Simulation summary

Compound; Space group; System; Theory; Greatest distance moved by any host atom [Å]
RuWO5; Pmma; neutral F_{i}, 28 atoms per supercell; DFT (r2SCAN); 0.385